When beta-vanadium(V) oxide (-2.4% biaxial strain in the (001) plane) is calculated with LDA, the E(ε) − E(0) is 12.23 meV per atom and the average in-plane normal stress (+ tensile, − compressive) is -7.521 GPa.
We ran rVV10 on barium gallium aluminum selenide (BaGaAlSe4) (P4/nbm, tetragonal) (+1.5% biaxial strain in the (001) plane) and found that its E(ε) − E(0) is 2.402 meV per atom and its average in-plane normal stress (+ tensile, − compressive) is 0.840 GPa.
We ran r²SCAN on strontium magnesium oxide (Sr5MgO6) (C2/m, monoclinic) (+3% biaxial strain in the (100) plane, other dimensions held) and found that its E(ε) − E(0) is 19.73 meV per atom and its average in-plane normal stress (+ tensile, − compressive) is 6.224 GPa.
We ran PET-OMat-S (machine-learned potential) on strontium magnesium selenide (SrMgSe2) (R-3m, rhombohedral) (+1.5% biaxial strain in the (0001) plane) and found that its E(ε) − E(0) is 3.284 meV per atom and its average in-plane normal stress (+ tensile, − compressive) is 1.362 GPa.
When LiLa2AuO2Te2 (P-4m2) (+1.5% biaxial strain in the (001) plane, other dimensions held) is calculated with MACE-MPA-0 (machine-learned potential), the E(ε) − E(0) is 4.517 meV per atom and the average in-plane normal stress (+ tensile, − compressive) is 2.125 GPa.
When Cd5ZnSSe5 (R3, rhombohedral) (+1% biaxial strain in the (0001) plane, other dimensions held) is calculated with r²SCAN, the E(ε) − E(0) is 2.095 meV per atom and the average in-plane normal stress (+ tensile, − compressive) is 1.204 GPa.
We ran r2SCAN+rVV10 on lanthanum scandium indium oxide (LaScIn2O6) (R-3, rhombohedral) (-0.8% uniaxial strain along [11-20]) and found that its E(ε) − E(0) is 0.547 meV per atom and its longitudinal stress in uniaxial tension (+) or compression (−) is -1.454 GPa.
We ran SevenNet-0 (machine-learned potential) on Ca4H6BrCl (C2/m, monoclinic) (+1.5% biaxial strain in the (010) plane, other dimensions held) and found that its E(ε) − E(0) is 1.861 meV per atom and its average in-plane normal stress (+ tensile, − compressive) is 1.297 GPa.
When Mg5S2Te3 (I-4m2) (+3.6% shear strain between [110] and [001]) is calculated with r²SCAN, the E(ε) − E(0) is 2.479 meV per atom and the τ_shear is 0.769 GPa.
We ran GGA-PBEsol on calcium fluoride (Fm-3m, cubic) (+2.25% shear strain between [001] and [110]) and found that its E(ε) − E(0) is 0.688 meV per atom and its τ_shear is 0.738 GPa.
We ran PBEsol+D3(BJ) on alpha-lithia (+1.5% uniaxial strain along [001]) and found that its E(ε) − E(0) is 1.155 meV per atom and its longitudinal stress in uniaxial tension (+) or compression (−) is 3.128 GPa.
When Sn2GeSi (Pmm2, orthorhombic) (-0.75% uniaxial strain along [010]) is calculated with SevenNet-0 (machine-learned potential) (remark: doubtful: it relaxed to a cell whose proportions differ from the given one's by over 8%), the E(ε) − E(0) is 0.209 meV per atom and the longitudinal stress in uniaxial tension (+) or compression (−) is -0.314 GPa.
We ran r2SCAN+D3(BJ) on BiSAt (P21/m, monoclinic) (+4.5% uniaxial strain along [100], other dimensions held) and found that its E(ε) − E(0) is 3.231 meV per atom and its longitudinal stress in uniaxial tension (+) or compression (−) is 0.577 GPa.
We ran PET-OMAD-S (machine-learned potential) on gallium aluminum nitride (Ga2AlN3) (Imm2, orthorhombic) (-1% biaxial strain in the (001) plane) and found that its E(ε) − E(0) is 1.826 meV per atom and its average in-plane normal stress (+ tensile, − compressive) is -2.673 GPa.
We ran r²SCAN on calcium magnesium telluride (CaMgTe2) (R-3m, rhombohedral) (-3.6% biaxial strain in the (0001) plane, other dimensions held) and found that its E(ε) − E(0) is 27.57 meV per atom and its average in-plane normal stress (+ tensile, − compressive) is -4.487 GPa.
When NiIn2 (Fm-3m) (-1% biaxial strain in the (001) plane) is calculated with SevenNet-l3i5 (machine-learned potential), the E(ε) − E(0) is 1.462 meV per atom and the average in-plane normal stress (+ tensile, − compressive) is -1.166 GPa.